First-principles data

[r²SCAN] AuPt3 (#160): theoretical band gap = 0.0 eV